Simulation summary

TaVSn₂Se₈ (P-1, #2) by r²SCAN+D3(BJ)-ATM (remark: doubtful: it includes the strain energy of another functional's geometry) → energy of mixing from TaSnSe4 and VSnSe4 in the C2/m structure -23.79 meV/atom